Computed values

crystal & symmetry & method & shear modulus [GPa] & Young's modulus [GPa] \\
\hline
AgS$_{3}$Ta & Cmcm, no. 63 & r2SCAN+rVV10 & 40 & 106 \\